Simulation summary

Q: What does DFT-r2SCAN give for Ho2S3 (R-3c)?
A: The ΔEf is -2.39 eV atom⁻¹.

Q: What does DFT-r2SCAN give for Co3Cr3Se8 (R-3m)?
A: The atomic volume is 19.8 Å³/atom.

Q: What does r2SCANh give for ZnTiTa2O8 (P2)?
A: The net magnetization is 0.00 μB/atom.

Q: What does r2SCAN+U give for LiFeO2 (I-42d)?
A: The net magnetization is 0.00 μB/atom.